Computed values

Crystal & Space group & Case & Functional & Remark & Result \\
\hline
monoclinic hafnia & - & (Sn$_{\mathrm{Hf}}$ + Ba$_{\mathrm{Hf}}$) complex, energetically preferred configuration in each charge state & DD-r2SCAN & the supercell may bias an open shell's anisotropy; not checked against measurements & dΔE_f/dε for (001) in-plane biaxial strain (positive in tension), q = -1, ε$_{F}$ = 0 at the VBM -335 meV/%; dE_f/dε (uniaxial stress ∥ [100], tensile ε > 0, q = -1, E$_{F}$ = E$_{VBM}$) -131 meV/% \\
a-GaZnO (Ga:Zn = 1:2) & - & O atom (bonded to 1 Ga and 2 Zn; 3.63 Å from the defect) at an O vacancy (charge 0; the missing O was bonded to 1 Ga and 2 Zn; nearest metals Zn at 1.3 Å, Ga at 1.6 Å, Zn at 2.2 Å, Zn at 3.4 Å and Ga at 3.4 Å) & r²SCAN & not checked against measurements; a learned potential made the glass; with the core hole its sign may differ & O 1s BE shift (initial state only) vs. mean O BE of the defect-free film -0.81 eV; initial-state contribution to the O 1s binding energy shift, referenced to the same atom with no defect present -0.32 eV \\
amorphous Si$_{2}$N$_{2}$O terminated with 1.7 NH$_{2}$, 3.4 OH and 3.4 NH per nm² & - & adsorbed product of the step NH2* + H2O2 → OOH* + NH3, surface coverage 0.85 nm⁻² & r2SCAN on r2SCAN+rVV10 geometries & one small patch, and a learned potential made the glass; the surface is metastable, as it has a lower form; the product may have lower forms & vacuum-level shift upon adsorption (vs. the adsorbate-free surface) 0.42 eV \\
amorphous In-Ga oxide (In:Ga = 2:1) & - & Ga atom (bonded to 5 O; 3.57 Å from the defect) at an O vacancy (charge +2; the missing O was bonded to 3 In; nearest metals In at 2.3 Å, In at 2.6 Å, Ga at 2.9 Å, In at 3.3 Å and Ga at 3.4 Å) & HSE06 on r2SCAN geometries & such values missed their lab check; a learned potential made the glass & NQCC C_Q for Ga-71 15.2 MHz \\
amorphous In-Ga oxide (In:Ga = 1:2) & - & O atom (bonded to 1 In and 3 Ga at 1.90 to 2.59 Å), defect-free, quenched sample 3 & LAK on r2SCAN geometries & such values missed their lab check; a learned potential made the glass & ¹⁷O quadrupole coupling C_Q (eQV_zz/h) 3.65 MHz \\
a-InGaZnO (In:Ga:Zn = 10:1:1) & - & O atom (bonded to 2 In and 1 Zn; to 3 In and 1 Zn without the defect; 3.59 Å from the defect) at interstitial H (charge -1; as a hydroxyl; nearest metals In at 2.5 Å, In at 2.6 Å, In at 2.7 Å, In at 2.7 Å and In at 3.0 Å) & r²SCAN & not checked against measurements; a learned potential made the glass; it may ionize in a larger cell; metals trap two of the electrons, and in HSE06 such forms are almost never as stable as charge +1; includes a lasting rearrangement of the glass; without the cell's charged background, about 0.2 eV higher per unit of positive charge; with the core hole its sign may differ & O 1s BE shift (initial state only) vs. mean O BE of the defect-free film -0.89 eV; initial-state contribution to the O 1s binding energy shift, referenced to the same atom with no defect present -0.48 eV \\
a-InGaZnO (In:Ga:Zn = 3:1:2) & - & O atom (bonded to 2 In and 1 Zn; to 3 In and 1 Zn without the defect; 2.63 Å from the defect) at an O vacancy with one H 4.0 Å away (charge -1; as H on metal; the missing O was bonded to 2 In and 2 Zn; the metals nearest to the vacant site are In at 1.3 Å, In at 1.7 Å, In at 2.8 Å, Zn at 3.8 Å and Ga at 3.8 Å) & r²SCAN & such values missed their lab check; a learned potential made the glass; metals trap two of the electrons, and in HSE06 such forms are almost never as stable as charge +1 & ¹⁷O quadrupole coupling C_Q (eQV_zz/h) 5.29 MHz; quadrupolar asymmetry parameter η$_{Q}$ 0.42 \\
AlH$_{2}$(CH$_{3}$) on Al/Ru-terminated RuAl(110) & - & - & optB88-vdW//rev-vdW-DF2 & the same calculation in rev-vdW-DF2 missed its lab check; a bond is so stretched that an adsorbate may be little more than its pieces & adsorption energy, with more negative values meaning stronger binding -3.76 eV; formation energy, ΔE$_{form}$, using solid Al, CH$_{4}$ gas and H$_{2}$ gas as references -2.35 eV \\
otherwise H-terminated 3C-SiC(001)-(2×1) surface & - & reaction B(CH3)3(g) → B(CH3)2* + CH3* (dissociative adsorption) at the two atoms of one dimer (bare Si and bare Si), 1.52 nm² surface cell & RPBE//r2SCAN+rVV10 & not checked against measurements & E$_{ads}$ before reaction (negative = bound) 0.41 eV; E(product) − E(separated reactants) -1.40 eV \\
HfF$_{4}$ + SiCl(CH$_{3}$)$_{3}$ → HfClF$_{3}$ + SiF(CH$_{3}$)$_{3}$ (gas-phase ligand exchange) & - & - & transition-state theory with Eckart tunneling on ωB97M-V//ωB97X-D3(BJ) & not checked against measurements & log10 of the high-pressure-limit rate constant (cm³ molecule⁻¹ s⁻¹) at 100 °C -18.4; log10 of the high-pressure-limit rate constant (cm³ molecule⁻¹ s⁻¹) at 200 °C -17.6; log10 of the high-pressure-limit rate constant (cm³ molecule⁻¹ s⁻¹) at 300 °C -17.0; log10 of the high-pressure-limit rate constant (cm³ molecule⁻¹ s⁻¹) at 400 °C -16.6 \\
V_W in the near-interface region of amorphous HfO$_{2}$ on a WSe$_{2}$ monolayer & - & 3.2 Å into the monolayer WSe2 from interface 1, at a site bonded to 6 Se, Fermi level at the VBM of monolayer WSe2, against bcc W & HISS & one site in one model; the defect moves or rebonds away from this site; not converged with the cell's size; a hybrid's energy for a metal is a doubtful reference; not checked against measurements & defect formation energy E$_{f}$ for q = +3 4.68 eV \\
gas-phase proton-transfer reaction Rh(CH$_{2}$CHCH$_{2}$)(CO)$_{2}$ + CH$_{3}$SH → Rh(CH$_{3}$S)(CO)$_{2}$ + CH$_{3}$CHCH$_{2}$ & - & - & ωB97X-D3(BJ) & - & Rh-S distance (new bond, first product) 2.26 angstrom; Mayer bond order of the new Rh-S bond in the first product 0.79; Hirshfeld partial charge on the Rh atom of the first product 0.16 e; length of the newly formed H–C bond in the second product 1.10 angstrom; second-product Mayer bond order for the newly created H–C bond 0.96 \\
hawleyite (cadmium sulphide) & - & Bi$_{\mathrm{S}}$, best-case growth conditions for incorporation, μ_Bi = 0 eV and μ_S = -1.61 eV with the elemental standard states as zero & r2SCAN with HSE06 band edges & not checked against measurements & formation energy at the VBM for charge state +2 0.18 eV; formation energy at the VBM for charge state +1 0.65 eV; formation energy at the VBM for charge state 0 1.66 eV; formation energy at the VBM for charge state -1 3.25 eV; energy of defect formation with the Fermi level at the gap centre 1.66 eV \\
interstitial oxygen in amorphous InGaZnO$_{4}$ quenched at 270 K/ps & - & at a site where it rests at charge 0 as a peroxide ion, with O bonded to In at 2.15 Å, In at 2.21 Å, Zn at 2.36 Å, and O bonded to Zn at 1.99 Å, Zn at 2.12 Å, Fermi level at the conduction band minimum, against ½O2 & HISS & a learned potential made the glass; not checked against measurements, and a related check on crystals missed; a single hole may be bound too weakly; one site in one model; a lower form of another sort isn't counted & E^f (q = -1) 0.13 eV \\
a single Ta adatom at a B step (with a triangular microfacet) of Pt(111) & - & - & transition-state theory on RPBE with PBEsol's prefactor & the same calculation in r2SCAN+rVV10 missed its lab check on barriers; the adatom is metastable, as it's lower once it enters or rearranges the surface; the program warned about an electronic state; the prefactor is assumed, and may be tenfold off & interlayer mass-transport rate per path, exchange mechanism, downward, at 25 °C 1.1e+11 s⁻¹ \\
molybdenum disilicide (MoSi$_{2}$) & I4/mmm & free-standing 2.94 nm thick (110) film, slab of 13 atomic layers, ordered F adlayer (5.6 atoms/nm²) on the top surface & r²SCAN & this method missed its lab check on elements' work functions & electron work function W, mean of the top and bottom sides 4.85 eV \\